1. Al2Ga2TeSe5 [P1]: HSE energy relative to the composition-weighted average of GaAlTe3 and GaAlSe3 in their Cc forms 13.82 meV per atom